compound; case; theory; remark; isotropic hf interaction constant a of ⁶⁹Ga [MHz]; b(⁶⁹Ga) (axial hf term, A∥ = a + 2b) [MHz]
GaN; substitutional arsenic impurity at the gallium site (As_Ga), charge +1, spin 1/2, about C3v symmetry, nucleus: Ga with 4 N at 1.93 to 1.94 Å, 1.93 Å from the atom with the most spin, mean of 3 alike; DD-PBE0 on HSE06 geometries; "this charge is never the stable one; the isotropic part lacks core polarization"; -31.9; 1.69